DFT results

At the PBEsol level, HfTa2W3C6 in P4/mmm shows a bulk modulus K of 350 GPa.